compound & space group & theory & mean distance d_avg of the 6 nearest atoms from the Se site [Å] \\
\hline
Cd3ZnSe4 & C2/m & r2SCAN meta-GGA & 2.815 \\